Calculated properties

* the fourth transition state in the aqueous cleavage of the Ge-O bond of GeF3-OSi(OH)3 (a cluster model of a silicate of Ge) by HF, 3 further explicit waters, etchant at 1 mol/L, associative path; at this point: Ge-O breaks and H transfer: B3LYP-D4/C-PCM Ge–O distance to the leaving group 3.148 Å, magnitude of the imaginary vibrational frequency 49 cm⁻¹
* second transition state in the aqueous cleavage of the Ge-O bond of GeF3-OSi(OH)3 (a cluster model of a silicate of Ge) by F⁻, 3 further explicit waters, etchant at 1 mol/L, associative path; at this point: Ge-O forms: B3LYP-D4/C-PCM Ge–O distance to the leaving group 1.778 Å, magnitude of the imaginary vibrational frequency 81 cm⁻¹, forming Ge–O bond distance 3.149 Å, angle of the bond being formed to the leaving-group bond 72 °
* second intermediate in the aqueous cleavage of the Ge-O bond of Ge(OH)F2-OSiH3 (a cluster model of SiGe's oxide) by HF with H3O⁺, 3 further explicit waters, etchant at 1 mol/L, its parts already together, associative path; at this point: adduct: B3LYP-D4/C-PCM Ge–O distance to the leaving group 1.844 Å
* first transition state in the aqueous cleavage of the Ge-O bond of Ge(GeH3)2(OH)-OGeH3 (a cluster model of germanium's native oxide) by HCl, 3 further explicit waters, etchant at 1 mol/L, its parts already together, associative path; at this point: Ge-Cl forms and H transfer: B3LYP-D4/C-PCM Ge–O distance to the leaving group 1.901 Å, magnitude of the imaginary vibrational frequency 503 cm⁻¹, forming Ge–Cl bond distance 2.984 Å, angle of the bond being formed to the leaving-group bond 168 °
* third transition state in the aqueous cleavage of the Ge-O bond of Ge(OH)3-OSiH3 (a cluster model of SiGe's oxide) by H3PO4, 2 further explicit waters, etchant at 1 mol/L, associative path; at this point: Ge-O breaks: B3LYP-D4/C-PCM Ge–O distance to the leaving group 2.431 Å, magnitude of the imaginary vibrational frequency 68 cm⁻¹
* reaction intermediate for cleavage of the Ge–O bond in Ge(OH)3-OGe(OH)3 (GeO2 cluster model) by HF in aqueous solution, 4 further explicit waters, etchant at 1 mol/L, associative path; at this point: adduct: B3LYP-D4/C-PCM Ge–O distance to the leaving group 1.889 Å, Ge–F distance to the incoming group 1.879 Å, entering group–reaction centre–leaving group bond angle 179 °
* the third transition state in the aqueous cleavage of the Ge-O bond of Ge(GeH3)2(OH)-OGeH3 (a cluster model of germanium's native oxide) by H2O2 (keeping its O-O bond), 3 further explicit waters, etchant at 1 mol/L, associative path; at this point: Ge-O breaks and 2 H transfers: B3LYP-D4/C-PCM Ge–O distance to the leaving group 2.051 Å, magnitude of the imaginary vibrational frequency 990 cm⁻¹
* first-formed intermediate in the aqueous reaction of H3PO4 with the GeO2 model cluster Ge(OGeH3)2(OH)-OGeH3 that cleaves the germanium–oxygen bond, 3 further explicit waters, etchant at 1 mol/L, associative path; at this point: adduct: B3LYP-D4/C-PCM Ge–O distance to the leaving group 1.818 Å
* intermediate in the aqueous cleavage of the Ge-O bond of Ge(OH)3-OSiH3 (a cluster model of SiGe's oxide) by acid hydrolysis with H3O⁺, no further explicit waters, etchant at 1 mol/L, associative path; at this point: adduct: B3LYP-D4/C-PCM Ge–O distance to the leaving group 2.040 Å